Calculated properties

- aluminum nitride (space group No. 186), ordered alloy formed by replacing 1 out of every 8 N atoms with P, wurtzite, charge-neutral Al8N7P supercell, space group P3m1, uniaxial tension along [0001], other stress components relaxed: HSE06 on r2SCAN geometries (remark: not checked against measurements; earlier instabilities weren't tested) tensile σ_ideal (estimated at r2SCAN ε_peak) 29.9 GPa
- silicon (space group No. 227), ordered alloy formed by replacing 1 out of every 16 Si atoms with Pb, neutral Si15Pb supercell, space group F-43m, uniaxial tension along [111], all other stress components relaxed: HSE06 on r2SCAN geometries (remark: not checked against measurements; a rough estimate, from a coarse k-mesh; earlier instabilities weren't tested) tensile σ_ideal (estimated at r2SCAN ε_peak) 20.5 GPa
- gallium nitride (space group No. 186), B4 structure, tensile axis ∥ [10-11], uniaxial stress state: DFT-r2SCAN (remark: this method missed its lab check) ideal tensile strength (ITS, first local maximum in true stress) 36.7 GPa, normalised ideal strength σ_id/E 0.142
- copper (space group No. 225), under [111] uniaxial tensile stress: RPBE (remark: the same calculation in r2SCAN missed its lab check; in r2SCAN an instability sets in before the peak) ideal tensile strength (ITS, first local maximum in true stress) 18.7 GPa